| Formula | Functional | Remark | Dissociation energy D_0 [eV] |
|---|---|---|---|
| NH2 neutral loss (BH(NH2)⁻ → BH⁻, gas phase) | ωB97M-V//ωB97X-D3(BJ) | not checked against measurements; more diffuse functions might bind the anion more; the ion is at best metastable | 4.76 |